tetragonal PdTi₄ (space group No. 139), Ti-site Ta (next to 1 Pd and 13 Ti), on 1 of 20 sublattice sites by DFT-r2SCAN → density of states within about 0.4 eV of the Fermi level 1.146 states/eV per atom
monoclinic ReS₅SeTa₂ (space group No. 8), neutral Ta monovacancy, 36 atoms per supercell by HSE06+D3(BJ) → density of states within about 0.4 eV of the Fermi level 0.330 states/eV per atom
monoclinic HfSe₂Te₂Zr (space group No. 6) by DFT (LDA) → density of states within about 0.4 eV of the Fermi level 0.229 states/eV per atom
cubic PtRhSi (space group No. 216) by MS-B86bl → density of states within about 0.4 eV of the Fermi level 0.321 states/eV per atom